{"compound": "MgNiCo3O8", "space_group": "R-3m", "method": "r²SCAN+U", "F_vib including zero-point energy at 50 K [meV/atom]": 77, "F_vib including zero-point energy at 100 K [meV/atom]": 76, "F_vib including zero-point energy at 200 K [meV/atom]": 70, "F_vib including zero-point energy at 298 K [meV/atom]": 59, "F_vib including zero-point energy at 600 K [meV/atom]": -12, "F_vib including zero-point energy at 1000 K [meV/atom]": -160}
{"compound": "Sc4SeS5", "space_group": "C2/m", "method": "r2SCAN meta-GGA", "F_vib including zero-point energy at 50 K [meV/atom]": 39, "F_vib including zero-point energy at 100 K [meV/atom]": 37, "F_vib including zero-point energy at 200 K [meV/atom]": 23, "F_vib including zero-point energy at 298 K [meV/atom]": -2, "F_vib including zero-point energy at 600 K [meV/atom]": -118, "F_vib including zero-point energy at 1000 K [meV/atom]": -330}
{"compound": "AgMnF6", "space_group": "P-1", "method": "r²SCAN+U", "F_vib including zero-point energy at 50 K [meV/atom]": 55, "F_vib including zero-point energy at 100 K [meV/atom]": 53, "F_vib including zero-point energy at 200 K [meV/atom]": 40, "F_vib including zero-point energy at 298 K [meV/atom]": 19, "F_vib including zero-point energy at 600 K [meV/atom]": -83, "F_vib including zero-point energy at 1000 K [meV/atom]": -276}
{"compound": "CuAlCl4", "space_group": "Pna21", "method": "r²SCAN+rVV10", "F_vib including zero-point energy at 50 K [meV/atom]": 36, "F_vib including zero-point energy at 100 K [meV/atom]": 31, "F_vib including zero-point energy at 200 K [meV/atom]": 9, "F_vib including zero-point energy at 298 K [meV/atom]": -22, "F_vib including zero-point energy at 600 K [meV/atom]": -160, "F_vib including zero-point energy at 1000 K [meV/atom]": -401}
{"compound": "La2AlVO6", "space_group": "P21/c", "method": "r²SCAN+U", "F_vib including zero-point energy at 50 K [meV/atom]": 65, "F_vib including zero-point energy at 100 K [meV/atom]": 63, "F_vib including zero-point energy at 200 K [meV/atom]": 54, "F_vib including zero-point energy at 298 K [meV/atom]": 38, "F_vib including zero-point energy at 600 K [meV/atom]": -49, "F_vib including zero-point energy at 1000 K [meV/atom]": -220}
{"compound": "LaGeS3", "space_group": "P21/c", "method": "r2SCAN meta-GGA", "F_vib including zero-point energy at 50 K [meV/atom]": 36, "F_vib including zero-point energy at 100 K [meV/atom]": 32, "F_vib including zero-point energy at 200 K [meV/atom]": 14, "F_vib including zero-point energy at 298 K [meV/atom]": -14, "F_vib including zero-point energy at 600 K [meV/atom]": -143, "F_vib including zero-point energy at 1000 K [meV/atom]": -372}
{"compound": "Sr2NH", "space_group": "R-3m", "method": "r2SCAN meta-GGA", "F_vib including zero-point energy at 50 K [meV/atom]": 55, "F_vib including zero-point energy at 100 K [meV/atom]": 53, "F_vib including zero-point energy at 200 K [meV/atom]": 39, "F_vib including zero-point energy at 298 K [meV/atom]": 17, "F_vib including zero-point energy at 600 K [meV/atom]": -88, "F_vib including zero-point energy at 1000 K [meV/atom]": -284}
{"compound": "SnVS3", "space_group": "Pnma", "method": "r²SCAN+rVV10", "F_vib including zero-point energy at 50 K [meV/atom]": 36, "F_vib including zero-point energy at 100 K [meV/atom]": 32, "F_vib including zero-point energy at 200 K [meV/atom]": 14, "F_vib including zero-point energy at 298 K [meV/atom]": -14, "F_vib including zero-point energy at 600 K [meV/atom]": -143, "F_vib including zero-point energy at 1000 K [meV/atom]": -372}
{"compound": "MgCoP4O12", "space_group": "C2/c", "method": "r²SCAN+U", "F_vib including zero-point energy at 50 K [meV/atom]": 99, "F_vib including zero-point energy at 100 K [meV/atom]": 97, "F_vib including zero-point energy at 200 K [meV/atom]": 91, "F_vib including zero-point energy at 298 K [meV/atom]": 78, "F_vib including zero-point energy at 600 K [meV/atom]": 10, "F_vib including zero-point energy at 1000 K [meV/atom]": -131}
{"compound": "Cd2GeAs4", "space_group": "Pnma", "method": "r2SCAN meta-GGA", "F_vib including zero-point energy at 50 K [meV/atom]": 26, "F_vib including zero-point energy at 100 K [meV/atom]": 21, "F_vib including zero-point energy at 200 K [meV/atom]": -3, "F_vib including zero-point energy at 298 K [meV/atom]": -37, "F_vib including zero-point energy at 600 K [meV/atom]": -186, "F_vib including zero-point energy at 1000 K [meV/atom]": -444}
{"compound": "Na2PbO2", "space_group": "Pbcn", "method": "r2SCAN meta-GGA", "F_vib including zero-point energy at 50 K [meV/atom]": 43, "F_vib including zero-point energy at 100 K [meV/atom]": 40, "F_vib including zero-point energy at 200 K [meV/atom]": 24, "F_vib including zero-point energy at 298 K [meV/atom]": -2, "F_vib including zero-point energy at 600 K [meV/atom]": -121, "F_vib including zero-point energy at 1000 K [meV/atom]": -336}
{"compound": "Fe2Se3", "space_group": "C2/m", "method": "r2SCAN meta-GGA", "F_vib including zero-point energy at 50 K [meV/atom]": 24, "F_vib including zero-point energy at 100 K [meV/atom]": 19, "F_vib including zero-point energy at 200 K [meV/atom]": -4, "F_vib including zero-point energy at 298 K [meV/atom]": -38, "F_vib including zero-point energy at 600 K [meV/atom]": -188, "F_vib including zero-point energy at 1000 K [meV/atom]": -446}
{"compound": "BaSr3Ge2", "space_group": "Pmc21", "method": "r2SCAN meta-GGA", "F_vib including zero-point energy at 50 K [meV/atom]": 16, "F_vib including zero-point energy at 100 K [meV/atom]": 8, "F_vib including zero-point energy at 200 K [meV/atom]": -22, "F_vib including zero-point energy at 298 K [meV/atom]": -65, "F_vib including zero-point energy at 600 K [meV/atom]": -241, "F_vib including zero-point energy at 1000 K [meV/atom]": -534}
{"compound": "K3VBr6", "space_group": "R-3c", "method": "r²SCAN+U+rVV10", "F_vib including zero-point energy at 50 K [meV/atom]": 19, "F_vib including zero-point energy at 100 K [meV/atom]": 12, "F_vib including zero-point energy at 200 K [meV/atom]": -17, "F_vib including zero-point energy at 298 K [meV/atom]": -57, "F_vib including zero-point energy at 600 K [meV/atom]": -226, "F_vib including zero-point energy at 1000 K [meV/atom]": -509}
{"compound": "CaZrO3", "space_group": "R3c", "method": "r2SCAN meta-GGA", "F_vib including zero-point energy at 50 K [meV/atom]": 61, "F_vib including zero-point energy at 100 K [meV/atom]": 60, "F_vib including zero-point energy at 200 K [meV/atom]": 52, "F_vib including zero-point energy at 298 K [meV/atom]": 35, "F_vib including zero-point energy at 600 K [meV/atom]": -52, "F_vib including zero-point energy at 1000 K [meV/atom]": -224}
{"compound": "MgMn2(BO3)2", "space_group": "R-3", "method": "r²SCAN+U", "F_vib including zero-point energy at 50 K [meV/atom]": 92, "F_vib including zero-point energy at 100 K [meV/atom]": 91, "F_vib including zero-point energy at 200 K [meV/atom]": 84, "F_vib including zero-point energy at 298 K [meV/atom]": 71, "F_vib including zero-point energy at 600 K [meV/atom]": -1, "F_vib including zero-point energy at 1000 K [meV/atom]": -148}